Computed values

## a-HfO2 (F coverage: 6.7 nm⁻²), inhibitor layer of aniline (bound by aniline → aniline*), supercell area of 1.19 nm²
r2SCAN+rVV10 results
remark: this method missed its lab check on layers' densities and losses; one patch of a glass that a learned potential made; the slab has a lower form
incremental reaction energy per molecule from 0 to 0.8 molecules per nm²: -1.55 eV
incremental reaction energy per molecule from 0.8 to 1.7 molecules per nm²: -1.60 eV
incremental reaction energy per molecule from 1.7 to 2.5 molecules per nm²: -1.52 eV
incremental reaction energy per molecule from 2.5 to 3.3 molecules per nm²: -1.05 eV
incremental reaction energy per molecule from 3.3 to 4.2 molecules per nm²: -0.42 eV

## Ru(0001) with a quarter monolayer of atomic oxygen adsorbed at hcp hollows in a (2×2) arrangement, C atom (in CH3Al; bonded to 3 H and Al) of reacted AlHMe2 (split into CH4Al (on O and Ru) and CH3 (on Ru)), at a coverage of 0.99/nm²
PBEsol ΔSCF on r2SCAN+rVV10 geometries results
remark: its lab check passed, but had no case like this; other products may be lower; the hole is probably overscreened in this small cell
C 1s binding energy (referenced to the Fermi level, calibrated to one measured line): 283.82 eV

## low-density a-InGaZnO4 (ρ = 4.75 g/cm³), O atom (bonded to 1 In, 1 Ga and 1 Zn; 3.37 Å from the defect) at an O vacancy holding one H (charge +1; as H on metal; the missing O was bonded to 3 In; nearest metals In at 2.2 Å, In at 2.2 Å, In at 3.0 Å, Zn at 3.2 Å and In at 3.7 Å)
HSE06 on r2SCAN geometries results
remark: such values missed their lab check; a learned potential made the glass
nuclear quadrupole coupling constant C_Q of ¹⁷O: 6.04 MHz

## pristine Si(100) in the p(2×2) asymmetric-dimer structure, one impact of a neutral 75 eV Ar atom, θi = 0° from the normal, aim point 0.1 Å off the topmost Si, impact parameter b = 0.10 Å (top Si) and 1.82 Å (Si, 1.4 Å deep), T_slab = 0 K, depth = 0 at the topmost host atom, positive downward
r2SCAN molecular dynamics results
remark: one trajectory, not a mean
change in potential energy ΔU at t = 25.6 fs: 5.09 eV
change in potential energy ΔU at t = 48.5 fs: 15.44 eV
change in potential energy ΔU at t = 123 fs: 35.26 eV
change in potential energy ΔU at t = 207 fs: 24.39 eV
change in potential energy ΔU at t = 276 fs: 19.77 eV
change in potential energy ΔU at t = 333 fs: 19.69 eV

## Rh (Fm-3m, no. 225), A step (close-packed, with a square microfacet) on the (111) surface, one atomic layer in height, derived from (557) without reconstruction, steps separated by terraces of width 13.1 Å
RPBE on rescaled PBEsol geometries results
remark: such dipoles came out smaller than the few measured ones
step-edge dipole p_step per unit cell along the step (positive if the work function drops): 0.143 D

## the aqueous cleavage of the Si-Si bond of Si(SiH3)F2-SiH3 (a cluster model of silicon) by HF2⁻, 3 further explicit waters, etchant at 1 mol/L, associative path
r2SCAN-D4/SMD//B3LYP-D4 results
remark: this method missed its lab check; the change with temperature is unreliable
decadic logarithm of the Eyring–Polanyi rate per bond in s⁻¹ at 80 °C with etchant at 1 mol dm⁻³: 3.1

## gas-phase ligand exchange Ru(EtCp)(dmpd) + Al(CH3)3 → Ru(dmpd)(CH3) + Al(EtCp)(CH3)2, dmpd: 2,4-dimethylpentadienyl
PW6B95-D3(BJ)//ωB97X-D3(BJ) results
remark: not checked against measurements
reaction enthalpy ΔHr (298 K): 232.4 kJ mol⁻¹

## Mg/Zr co-doped zinc-blende AlN (8.33% Mg and 8.33% Zr, as fractions of cation sites), zero stress, one Al40Mg4Zr4N48 special quasirandom structure (SQS)
r2SCAN+rVV10 results
remark: the same calculation in HSE06 missed its lab check
theoretical bandgap (counting any defect levels): 2.55 eV

## V_O–2F complex near the interface of a-Al2O3 on a-InGaZn4O7, 0.2 Å into the a-Al2O3 from interface 1
HSE06 results
remark: one site in one model; a nearby site is lower; a lower state of another sort isn't counted; not checked against measurements
energy released on binding 2 free F atoms at constant charge +1: 7.86 eV

## Cu2O (Pn-3m), Ge on Cu's site
r2SCAN results
shortest Ge–O separation, defect charge +1: 2.00 Å
displacement of Ge from the lattice site in charge state +1: 0.64 Å
shortest Ge–O separation, defect charge -1: 1.76 Å
displacement of Ge from the lattice site in charge state -1: 0.56 Å

## gas-phase reaction Si(CH3)2(N(CH3)2)2 + cyclo[NHSiH2NHSiH2] → Si(CH3)2(N(CH3)2)(NHSiH2NHSiH2N(CH3)2), second reactant: a molecular model of a silazane ring of two Si; surface modeled: silicon nitride
ωB97X-D3(BJ) results
Hirshfeld charge on the less positive Si at the reaction site in the product: 0.39 e
Hirshfeld charge on the more positive Si at the reaction site in the product: 0.44 e

## HF-dosed SiO2 (101) surface (α-cristobalite, initially 4.9 ≡Si-OH per nm², all single silanols) after adsorption of 4.9 HF per nm², removal of one surface atom as SiF4(g), cell area 1.63 nm²
HSE06//r2SCAN+rVV10 results
remark: not checked against measurements; an upper bound
E_removal (easiest site found, any ligands from the surface): 4.58 eV